* the reaction MoO(CH2CHCHCH2)* → MoO* + CH2CHCHCH2* on Mo(110): harmonic transition-state theory on RPBE//rev-vdW-DF2 lg(k<sub>rev</sub>/s⁻¹) at 300 °C, site-normalised, unit coverages 8.7